{"formula": "Al3TiN4", "sg": "P-43m", "xc": "r2SCAN meta-GGA", "energy of formation [eV per atom]": -1.41}
{"formula": "rhombohedral NbWCo₂", "sg": "R3m, no. 160", "xc": "r2SCAN meta-GGA", "energy of formation [eV per atom]": 0.00}